crystal  space group  case  method  remark  substitution energy E$_{sub}$ [eV]
ordered Hg$_{0.25}$Zn$_{0.75}$Se$_{0.25}$Te$_{0.75}$  P3m1  $\mathrm{Bi_{Te}}$ (next to 1 Hg and 3 Zn), substitution level 1/12  PET-MAD-S 1.6+D3(BJ) (machine-learned potential)  -  1.7
ZnGa$_{4}$Al$_{5}$  P$\bar{1}$  $\mathrm{Si_{Ga}}$ (site 2 of 2), substitution level 1/20  HSE06  -  0.6
zinc-blende InP  -  $\mathrm{Re_{In}}$, substitution level 1/16  revTPSS  doubtful: it includes the strain energy of another functional's geometry  2.6
Hf$_{4}$O  C2/c  $\mathrm{W_{Hf}}$ (14-fold site), substitution level 1/24  PBEsol  -  1.9
GeSb$_{2}$Te$_{4}$  R3m  $\mathrm{Ti_{Sb}}$ (site 1 of 2), substitution level 1/8  SevenNet-0 (machine-learned potential)  doubtful: it includes the strain energy of another functional's geometry  -1.2
BS2  P21/c  Ge substituting for B (site 2 of 2), 1 in 8  rVV10  doubtful  1.6
SrGa$_{6}$  P4/mmm  $\mathrm{Hg_{Ga}}$ (3-fold site), substitution level 1/24  MS-B86bl  doubtful: it includes the strain energy of another functional's geometry  0.0
MgRhZn  I4mm  $\mathrm{Cd_{Mg}}$, substitution level 1/9  LDA  doubtful: it includes the strain energy of another functional's geometry  0.5
Cu3SbSe4  I-42m  Ga substituting for Cu (site 2 of 2), 1 in 12  PET-MAD-S 1.6 (machine-learned potential)  -  -0.5
Sc$_{2}$HfP$_{2}$  P4/mbm  $\mathrm{Cl_{P}}$, substitution level 1/16  r2SCAN+D3(BJ)  -  1.1
KLaO$_{2}$  P6$_{3}$/mmc  $\mathrm{Sr_{K}}$, substitution level 1/8  MACE-MPA-0+D3(BJ) (machine-learned potential)  -  -1.3
ZnTiSiO$_{5}$  Cc  $\mathrm{Cd_{Zn}}$, substitution level 1/4  HSE06  -  0.8
Ca$_{2}$Al$_{2}$O$_{5}$  Fmmm  $\mathrm{Ga_{Al}}$ (4-fold site), substitution level 1/8  r2SCAN  -  2.9
SrAg$_{6}$As$_{2}$  P4/mmm  $\mathrm{Zn_{Ag}}$ (site 1 of 3), substitution level 1/24  PBEsol  -  -0.2
4Hb-TaSe2  P63/mmc  Cu substituting for Ta (site 2 of 2), 1 in 12  r2SCAN  doubtful: it includes the strain energy of another functional's geometry  3.5
TiNbW4N6  Pmm2  S substituting for N (site 1 of 4), 1 in 12  r2SCAN+SOC  -  2.3
fluorite-type PtSn$_{2}$  Fm$\bar{3}$m  $\mathrm{Zn_{Pt}}$, substitution level 1/8  PBEsol  doubtful  1.8
Ca$_{5}$Ga$_{2}$N$_{4}$  P2$_{1}$/c  $\mathrm{Mg_{Ca}}$ (site 3 of 3), substitution level 1/20  MACE-MPA-0 (machine-learned potential)  -  0.8
Ta$_{2}$NbVN$_{4}$  P$\bar{6}$m2  $\mathrm{C_{N}}$ (next to 3 Ta and 3 V), substitution level 1/16  r2SCAN  -  1.8
NbO  Pm$\bar{3}$m  $\mathrm{Cu_{Nb}}$, substitution level 1/12  r2SCAN+rVV10  -  2.7
Zr$_{2}$PtSi$_{2}$  C2/m  $\mathrm{Ti_{Zr}}$, substitution level 1/14  SevenNet-0 (machine-learned potential)  -  0.5
Al$_{6}$BAs$_{7}$  R3m  $\mathrm{Be_{B}}$, substitution level 1/4  PBEsol  -  -1.1
TiCoPdGa  F$\bar{4}$3m  $\mathrm{Hg_{Ga}}$, substitution level 1/8  PBEsol  doubtful  1.2
ScRuNiZn  F$\bar{4}$3m  $\mathrm{Nb_{Sc}}$, substitution level 1/8  PBEsol  -  -0.1